Computed values

| compound | system | functional | remark | isotropic ¹¹⁵In HFCC [MHz] | principal ¹¹⁵In hyperfine coupling constant of least magnitude [MHz] | principal value of A(¹¹⁵In) with the second-largest magnitude [MHz] | ¹¹⁵In HFCC (largest-magnitude principal component) [MHz] |
|---|---|---|---|---|---|---|---|
| reduced-density amorphous InGaZnO<sub>4</sub> (ρ = 4.75 g cm⁻³) | In atom (neighbours O at 2.12, 2.17, 2.21, 2.28 and 2.39 Å; H at 1.95 Å; nearest metal Ga at 3.07 Å; 1.95 Å from the defect) at an O vacancy holding two H (charge +1; as two H on metals; the missing O was bonded to 1 In and 3 Zn; nearest metals Zn at 1.8 Å, In at 2.0 Å, Zn at 2.1 Å, Zn at 3.0 Å and Zn at 3.1 Å) | HSE06 on r²SCAN geometries | a learned potential made the glass; the structure isn't a minimum in HSE06; this method's Ga and In couplings were 30 to 70% too small in two measured radicals; the isotropic part lacks core polarization; this form is never the stable one in HSE06 | 184 | 172 | 172 | 208 |